An O atom (bonded to 1 Al at 1.99 Å and 3 Ga at 2.02 to 2.06 Å; 2.6 Å from the defect's centre; 1.2 Å into the β-Ga2O3 from the interface) at an O vacancy (charge 0; 3.1 Å into the β-Ga2O3 from the interface) in a stack of a-Al₂O₃/(2̄01) β-Ga₂O₃ heterostructure was studied in r2SCAN ΔSCF on HSE06 geometries (remark: atoms' shifts narrowly missed their lab check; one small model of the interface; the glass has partly ordered), where its shift in O 1s binding energy relative to the average O 1s line in pristine β-Ga₂O₃ equals -0.04 eV. An O atom (bonded to 2 Si at 1.62 to 1.68 Å with an angle of 129°; 2.1 Å from the defect's centre; 5.3 Å into the amorphous Si4O5N2 from the other interface) at a Si dangling bond (backed by two N and one O) with added Cl (charge 0; 4.2 Å into the amorphous Si4O5N2 from the interface) in a stack of Si₄O₅N₂/Si(001) was studied in PBEsol ΔSCF on HSE06 geometries (remark: atoms' shifts narrowly missed their lab check; one small model of the interface), where its XPS binding-energy shift of O 1s from the same atom's defect-free value equals 0.25 eV, its initial-state component of the O 1s CLS vs. the same atom in the defect-free cell equals 0.28 eV and its final-state (screening) contribution to the O 1s binding energy shift relative to the same atom in the defect-free structure equals -0.03 eV. An O atom (bonded to Mo) of intact adsorbed MoOCl4 on HfO₂(1̄11) (monoclinic, fluorinated, F coverage 18.3 nm⁻²) (coverage 0.76 per nm²) was studied in HSE06 ΔSCF on r2SCAN+rVV10 geometries (remark: not checked against measurements; the surface is metastable, as it has a lower form), where its O 1s binding energy minus that of O bonded to Mo in gaseous MoOCl₄ equals -1.06 eV. An O atom (neighbours Ga at 1.84 Å (which has 4 O), In at 2.17 Å (6 O), In at 2.19 Å (6 O)) in amorphous mixed oxide of indium, gallium and zinc in the atomic proportions 3:1:1 (defect-free, quenched sample 8) was studied in r2SCAN ΔSCF (remark: not checked against measurements; a learned potential made the glass), where its ΔE_B(O 1s) with respect to the pristine-film O average equals 0.25 eV.